Simulation summary

| Formula | Symmetry | Method | S magnetic moment [μ_B] |
|---|---|---|---|
| Fr2Rh3S4 | Fmmm | r2SCAN+rVV10 | 0.12 |